crystal  system  functional  remark  result
amorphous In-Zn oxide (In:Zn = 1:5)  O atom (neighbours Zn at 1.90 Å (which has 3 O), Zn at 1.98 Å (4 O), Zn at 2.02 Å (4 O), In at 2.44 Å (6 O); 2.45 Å from the defect) at an O vacancy (charge +2; the missing O was bonded to 4 Zn; nearest metals Zn at 2.0 Å, Zn at 2.1 Å, Zn at 2.3 Å, Zn at 2.5 Å and Zn at 3.3 Å)  r2SCAN with a full core hole  such values missed their lab check; a learned potential made the glass; includes a lasting rearrangement of the glass  O K-edge NEXAFS onset shift referenced to the same atom without the defect -0.40 eV; shift of the intensity-weighted mean energy of the O K-edge absorption vs. the same atom with the defect absent 0.25 eV
amorphous In-Ga-Zn oxide (In:Ga:Zn = 2:1:3)  O atom (neighbours Zn at 1.94 Å (which has 3 O), Zn at 1.97 Å (3 O), Zn at 2.01 Å (4 O), Zn at 2.06 Å (4 O); 3.24 Å from the defect) at an O vacancy (charge 0; the missing O was bonded to 2 In and 2 Zn; nearest metals In at 1.3 Å, Zn at 2.1 Å, In at 2.4 Å, Zn at 3.1 Å and Zn at 3.1 Å)  r2SCAN with half a core hole  such values missed their lab check; a learned potential made the glass  O K-edge NEXAFS onset shift referenced to the same atom without the defect -0.31 eV; shift of the intensity-weighted mean energy of the O K-edge absorption vs. the same atom with the defect absent 0.04 eV
amorphous mixed oxide of indium, gallium and zinc in the atomic proportions 1:3:2  O atom (neighbours Ga at 1.85 Å (which has 4 O), Zn at 2.07 Å (5 O), In at 2.09 Å (5 O); 2.43 Å from the defect) at an O vacancy (charge +2; the missing O was bonded to 1 In and 2 Ga; nearest metals Ga at 2.4 Å, In at 2.5 Å, Ga at 2.5 Å, Zn at 2.9 Å and Zn at 3.3 Å)  r2SCAN with a full core hole  such values missed their lab check; a learned potential made the glass  O K-edge NEXAFS onset shift referenced to the same atom without the defect -1.05 eV; shift of the intensity-weighted mean energy of the O K-edge absorption vs. the same atom with the defect absent -0.01 eV
amorphous In-Zn mixed oxide with a molar In-to-Zn ratio of 2:1  O atom (of a hydroxyl; neighbours In at 2.13 Å (which has 6 O), In at 2.16 Å (6 O); H at 0.992 Å; 0.99 Å from the defect) at interstitial H (charge +1; as a hydroxyl; nearest metals In at 2.6 Å, In at 2.7 Å, In at 3.0 Å, In at 3.1 Å and In at 3.1 Å)  LAK with a full core hole on r2SCAN geometries  such values missed their lab check; a learned potential made the glass; includes a lasting rearrangement of the glass  O K-edge NEXAFS onset shift referenced to the same atom without the defect 1.85 eV; shift of the intensity-weighted mean energy of the O K-edge absorption vs. the same atom with the defect absent 1.21 eV
amorphous Ga2O3  O atom (of those within 4 Å) whose 1s level changes most at an O vacancy (charge 0)  r2SCAN with a full core hole  such values missed their lab check; a learned potential made the glass; some sites include a lasting rearrangement of the glass  O K-edge XAS onset shift vs. the same atom without the defect (mean of 33 sites) -0.35 eV; O K-edge absorption onset shift relative to the same atom without the defect, minimum over 33 sites -1.22 eV; displacement of the oxygen K-edge absorption threshold energy from the same atom's defect-free value, maximum over 33 sites 0.69 eV; 1σ spread in the O K-edge onset shift across 33 sites 0.43 eV; per-atom defect-induced shift of the O K-edge onset, averaged over the 28 O sites coordinated by 3 Ga -0.31 eV
amorphous mixed oxide of indium, gallium and zinc in the atomic proportions 4:2:3  O atom (of a hydroxyl; neighbours In at 2.13 Å (which has 5 O), Zn at 2.16 Å (4 O), In at 2.22 Å (5 O); H at 0.976 Å; 0.98 Å from the defect) at interstitial H (charge +1; as a hydroxyl; nearest metals In at 2.6 Å, In at 2.7 Å, Zn at 2.9 Å, In at 3.2 Å and In at 3.3 Å)  r2SCAN with a full core hole  such values missed their lab check; a learned potential made the glass  O K-edge NEXAFS onset shift referenced to the same atom without the defect 2.51 eV; shift of the intensity-weighted mean energy of the O K-edge absorption vs. the same atom with the defect absent 0.98 eV
amorphous In-Ga mixed oxide with a molar In-to-Ga ratio of 1:5  O atom (neighbours Ga at 1.86 Å (which has 4 O), Ga at 1.92 Å (3 O), Ga at 1.98 Å (5 O); 2.4 Å from the defect) at an O vacancy (charge 0; the missing O was bonded to 1 In and 2 Ga; nearest metals In at 1.4 Å, Ga at 1.5 Å, Ga at 2.5 Å, In at 3.4 Å and Ga at 3.6 Å)  LAK with a full core hole on r2SCAN geometries  such values missed their lab check; a learned potential made the glass  O K-edge NEXAFS onset shift referenced to the same atom without the defect 0.06 eV; shift of the intensity-weighted mean energy of the O K-edge absorption vs. the same atom with the defect absent -0.10 eV
glassy In2O3  O atom (of a hydroxyl; neighbours In at 2.22 Å (which has 5 O), In at 2.30 Å (6 O), In at 2.38 Å (6 O); H at 0.980 Å; 0.98 Å from the defect) at interstitial H (charge +1; as a hydroxyl; nearest metals In at 2.4 Å, In at 2.6 Å, In at 2.7 Å, In at 2.9 Å and In at 3.0 Å)  LAK with a full core hole on r2SCAN geometries  such values missed their lab check; a learned potential made the glass  O K-edge NEXAFS onset shift referenced to the same atom without the defect 2.29 eV; shift of the intensity-weighted mean energy of the O K-edge absorption vs. the same atom with the defect absent 1.09 eV
amorphous Ga-Zn mixed oxide with a molar Ga-to-Zn ratio of 2:1  O atom (of a hydroxyl; neighbours Ga at 1.90 Å (which has 4 O), Ga at 1.93 Å (4 O); H at 1.000 Å; 1.0 Å from the defect) at interstitial H (charge +1; as a hydroxyl; nearest metals Ga at 2.4 Å, Zn at 2.5 Å, Ga at 2.5 Å, Ga at 2.6 Å and Zn at 3.3 Å)  r2SCAN with a full core hole  such values missed their lab check; a learned potential made the glass  O K-edge NEXAFS onset shift referenced to the same atom without the defect 2.30 eV; shift of the intensity-weighted mean energy of the O K-edge absorption vs. the same atom with the defect absent 1.33 eV
amorphous In-Ga-Zn oxide (In:Ga:Zn = 1:1:2)  O atom (neighbours Ga at 1.91 Å (which has 4 O), Zn at 1.94 Å (4 O), Zn at 1.99 Å (3 O), Zn at 2.13 Å (4 O); 2.28 Å from the defect) at an O vacancy (charge +2; the missing O was bonded to 1 Ga and 3 Zn; nearest metals Zn at 2.2 Å, Zn at 2.3 Å, Zn at 2.3 Å, Ga at 2.7 Å and Zn at 3.2 Å)  LAK with a full core hole on r2SCAN geometries  such values missed their lab check; a learned potential made the glass  O K-edge NEXAFS onset shift referenced to the same atom without the defect -0.14 eV; shift of the intensity-weighted mean energy of the O K-edge absorption vs. the same atom with the defect absent -0.31 eV
low-density a-InGaZnO4 model with ρ = 5.24 g·cm⁻³  O atom (of a hydroxyl; neighbours Zn at 2.03 Å (which has 4 O), Zn at 2.08 Å (4 O), Zn at 2.10 Å (4 O); H at 0.966 Å; 0.97 Å from the defect) at interstitial H (charge +1; as a hydroxyl; nearest metals Zn at 2.7 Å, Zn at 2.7 Å, Zn at 2.7 Å, Zn at 3.5 Å and In at 3.8 Å)  r2SCAN with a full core hole  such values missed their lab check; a learned potential made the glass  O K-edge NEXAFS onset shift referenced to the same atom without the defect 2.49 eV; shift of the intensity-weighted mean energy of the O K-edge absorption vs. the same atom with the defect absent 1.07 eV
amorphous In-Ga-Zn oxide (In:Ga:Zn = 3:2:1)  O atom (neighbours Ga at 1.80 Å (which has 4 O), In at 2.15 Å (6 O), In at 2.22 Å (6 O); 2.6 Å from the defect) at an O vacancy (charge 0; the missing O was bonded to 1 In, 2 Ga and 1 Zn; nearest metals Ga at 1.8 Å, In at 1.8 Å, Zn at 2.5 Å, Ga at 2.5 Å and Ga at 3.5 Å)  r2SCAN with a full core hole  such values missed their lab check; a learned potential made the glass  O K-edge NEXAFS onset shift referenced to the same atom without the defect 0.08 eV; shift of the intensity-weighted mean energy of the O K-edge absorption vs. the same atom with the defect absent 0.05 eV
amorphous Ga-Zn oxide (Ga:Zn = 1:5)  O atom (neighbours Zn at 1.93 Å (which has 3 O), Zn at 1.97 Å (4 O), Zn at 2.01 Å (4 O), Zn at 2.02 Å (4 O); 2.79 Å from the defect) at an O vacancy (charge 0; the missing O was bonded to 5 Zn; nearest metals Zn at 1.9 Å, Zn at 2.0 Å, Zn at 2.1 Å, Zn at 2.4 Å and Zn at 2.6 Å)  LAK with a full core hole on r2SCAN geometries  such values missed their lab check; a learned potential made the glass  O K-edge NEXAFS onset shift referenced to the same atom without the defect -0.17 eV; shift of the intensity-weighted mean energy of the O K-edge absorption vs. the same atom with the defect absent -0.03 eV
amorphous In-Zn mixed oxide with a molar In-to-Zn ratio of 1:3  O atom (of a hydroxyl; neighbours Zn at 2.07 Å (which has 4 O), In at 2.22 Å (6 O), In at 2.35 Å (6 O); H at 0.974 Å; 0.97 Å from the defect) at interstitial H (charge +1; as a hydroxyl; nearest metals Zn at 2.4 Å, In at 2.5 Å, Zn at 2.5 Å, In at 2.6 Å and Zn at 3.0 Å)  r2SCAN with a full core hole  such values missed their lab check; a learned potential made the glass  O K-edge NEXAFS onset shift referenced to the same atom without the defect 2.04 eV; shift of the intensity-weighted mean energy of the O K-edge absorption vs. the same atom with the defect absent 0.83 eV
amorphous In-Zn mixed oxide with a molar In-to-Zn ratio of 1:2  O atom (neighbours Zn at 1.86 Å (which has 3 O), Zn at 1.90 Å (4 O), Zn at 1.94 Å (4 O); 3.28 Å from the defect) at an O vacancy (charge 0; the missing O was bonded to 1 In and 3 Zn; nearest metals In at 1.3 Å, Zn at 1.7 Å, Zn at 2.4 Å, Zn at 2.6 Å and Zn at 3.5 Å)  r2SCAN with a full core hole  such values missed their lab check; a learned potential made the glass  O K-edge NEXAFS onset shift referenced to the same atom without the defect -0.61 eV; shift of the intensity-weighted mean energy of the O K-edge absorption vs. the same atom with the defect absent 0.37 eV
amorphous mixed oxide of indium, gallium and zinc in the atomic proportions 1:2:1  O atom (neighbours Ga at 1.93 Å (which has 4 O), Ga at 1.93 Å (4 O), Zn at 1.99 Å (4 O), Zn at 2.20 Å (4 O); 2.36 Å from the defect) at an O vacancy (charge +2; the missing O was bonded to 1 In, 2 Ga and 1 Zn; nearest metals In at 2.2 Å, Ga at 2.3 Å, Ga at 2.3 Å, Zn at 2.4 Å and Ga at 3.2 Å)  r2SCAN with half a core hole  such values missed their lab check; a learned potential made the glass; includes a lasting rearrangement of the glass  O K-edge NEXAFS onset shift referenced to the same atom without the defect 0.26 eV; shift of the intensity-weighted mean energy of the O K-edge absorption vs. the same atom with the defect absent -0.43 eV
amorphous Ga-Zn mixed oxide with a molar Ga-to-Zn ratio of 1:1  O atom (neighbours Ga at 1.93 Å (which has 4 O), Ga at 1.94 Å (4 O), Ga at 1.97 Å (4 O), Zn at 2.20 Å (4 O); 1.89 Å from the defect) at an O vacancy (charge +2; the missing O was bonded to 2 Ga and 1 Zn; nearest metals Ga at 1.7 Å, Ga at 2.0 Å, Zn at 2.3 Å, Ga at 2.6 Å and Ga at 2.7 Å)  r2SCAN with a full core hole  such values missed their lab check; a learned potential made the glass  O K-edge NEXAFS onset shift referenced to the same atom without the defect 0.17 eV; shift of the intensity-weighted mean energy of the O K-edge absorption vs. the same atom with the defect absent -0.45 eV
amorphous In-Ga mixed oxide with a molar In-to-Ga ratio of 1:2  O atom (neighbours Ga at 2.02 Å (which has 5 O), In at 2.07 Å (5 O), In at 2.11 Å (5 O), Ga at 2.20 Å (5 O); 2.73 Å from the defect) at an O vacancy (charge 0; the missing O was bonded to 2 In and 2 Ga; nearest metals Ga at 1.5 Å, In at 1.9 Å, In at 2.3 Å, Ga at 2.5 Å and Ga at 3.4 Å)  r2SCAN with a full core hole  such values missed their lab check; a learned potential made the glass  O K-edge NEXAFS onset shift referenced to the same atom without the defect -0.23 eV; shift of the intensity-weighted mean energy of the O K-edge absorption vs. the same atom with the defect absent -0.06 eV
amorphous mixed oxide of indium, gallium and zinc in the atomic proportions 2:3:1  O atom (of a hydroxyl; neighbours Ga at 1.88 Å (which has 5 O), In at 2.21 Å (6 O); H at 0.971 Å; 0.97 Å from the defect) at interstitial H (charge +1; as a hydroxyl; nearest metals Ga at 2.4 Å, In at 2.4 Å, Zn at 2.5 Å, Ga at 2.6 Å and Ga at 2.9 Å)  LAK with a full core hole on r2SCAN geometries  such values missed their lab check; a learned potential made the glass  O K-edge NEXAFS onset shift referenced to the same atom without the defect 2.06 eV; shift of the intensity-weighted mean energy of the O K-edge absorption vs. the same atom with the defect absent 0.67 eV